Simulation summary

| Formula | Space group | System | Functional | Mean electron mass [m_e] |
|---|---|---|---|---|
| Bi2OS2 | P4/nmm, no. 129 | ultrathin sheet, 1 layer | DFT (LDA) | 0.12 |